First-principles data

crystal	symmetry	system	method	work function [eV]
(001) tetragonal FeSnOS surface	P4/nmm, no. 129	outermost layer Fe, subsurface 2 O	r2SCAN meta-GGA	4.06
(0001) hexagonal Hf₃IrCu₂Al₃ surface	P6̄2m, no. 189	outermost layer Cu₂Al₃, subsurface Hf₃Ir	r2SCAN meta-GGA	4.73
Sr3CaIrO6	R-3c	(02-21) surface, ending in O (out of SrCaO2) over O, Sr, Ir, Sr and O	r2SCAN meta-GGA	3.35
(110) cubic La₃Au₃Bi₄ surface	I4̄3d, no. 220	outermost layer LaAu, subsurface Bi	r2SCAN+rVV10	3.81
(001) kesterite-type copper magnesium tin selenide surface	-	outermost layer Cu (out of CuSn), subsurface 2 Se	r2SCAN meta-GGA	6.23
(100) cubic WAl₁₂ surface	Im3̄, no. 204	outermost layer 4 Al, subsurface WAl₄	r2SCAN meta-GGA	4.11
(111) antiperovskite Sc₃AlC surface	-	outermost layer C, subsurface Sc₃Al	r2SCAN meta-GGA	4.69
(101) tetragonal Zr₄N₃ surface	I4/mmm, no. 139	outermost layer ZrN, subsurface ZrN and ZrN	r2SCAN meta-GGA	2.83
(001) tetragonal TaRuPd₂ surface	P4/mmm, no. 123	outermost layer TaRu, subsurface 2 Pd	r2SCAN meta-GGA	5.04
BaAgBi	P63/mmc	(10-12) surface, ending in AgBi over 2 Ba	r2SCAN+rVV10	3.42
(101̄0) hexagonal Zr₃Cu₄Si₂ surface	P6̄2m, no. 189	outermost layer Cu, subsurface Si	r2SCAN meta-GGA	4.32
orthorhombic calcium ferrate(IV)	-	(010) slab, outermost layer O, subsurface Fe	r2SCAN meta-GGA	5.78
MgRuO4	Pnc2	(100) surface, ending in O over O and Ru	r2SCAN meta-GGA	7.48
(101) tetragonal Gd₅In₃O surface	I4/mcm, no. 140	outermost layer Gd, subsurface InO	r2SCAN meta-GGA	2.95
(111) cubic Sc₆Ga₂O surface	Fm3̄m, no. 225	outermost layer O, subsurface Sc₃Ga	r2SCAN meta-GGA	3.83
(100) tetragonal TaNb₂Mo₃ surface	P4/mmm, no. 123	outermost layer half a layer of Mo, subsurface TaNb₂	r2SCAN meta-GGA	3.81